Computed values

Within r²SCAN, substitutional Sn paired with a native C interstitial in cubic diamond (C) (charge -1, Cs symmetry, further mode above the host's phonon bands: the 3rd highest of 3 calculated, largest on a C with 4 C as neighbours) (remark: the defect has a further local mode, which wasn't calculated) is found to have a harmonic frequency ω of 1385 cm-1.

Within rev-vdW-DF2, the surface reaction Mo(PF$_3$)$_4$(ads) → Mo(PF$_3$)$_3$(ads) + PF$_3$(ads) on Mo/N-terminated β-Mo$_2$N(001) is found to have a breaking Mo-P bond distance at the TS of 2.81 Å, an absolute value of the transition-state imaginary frequency, frozen slab of 73 cm-1, a transition-state net Bader charge of the adsorbate of -1.21 e and a ZPE(TS) − ZPE(reactant state) of -0.05 eV.

Within r²SCAN on r²SCAN+rVV10 geometries, a surface O atom (bonded to H, and to O of the adsorbate; accepting an H bond from O, donating an H bond to O; 0.5 Å above the adsorbate-free surface's top heavy atom) beside reacted atomic O (turned into HO2 (with OH from the slab, on Si)) on α-quartz SiO$_2$(10-10) bearing 7.6 vicinal Si-OH per nm² (coverage 0.76 per nm²) (remark: other products may be lower) is found to have a Bader effective charge of oxygen in the ground state of -0.69 e.

A Cu-on-Si substitution in zinc-blende CSi (3C polytype, charge -1, spin 1, about C3v symmetry, nucleus: C with 4 Si at 1.87 to 1.90 Å, 4.8 Å from the atom with the most spin, mean of 3 alike) was studied in r²SCAN on HSE06 geometries (remark: in a test radical the isotropic part was over 25% off the all-electron value), where its isotropic ¹³C hyperfine coupling constant equals 3.07 MHz and its anisotropic ¹³C HFC A$_{aniso}$ (A∥ = A$_{iso}$ + 2A_aniso) equals 1.13 MHz.